First-principles data

Formula & System & Method & Hirshfeld charge on the Ru in the first product [e] & O-H distance (new bond in the second product) [Å] & O-H Mayer bond order (new bond in the second product) & Hirshfeld charge on the O in the second product [e] \\
\hline
gas-phase abstraction Ru(acac)3 + OH → Ru(CH3C(O)CHC(CH2)O)(acac)2 + H2O & acac: acetylacetonate & ωB97X-D3(BJ) & 0.57 & 0.96 & 1.00 & -0.33 \\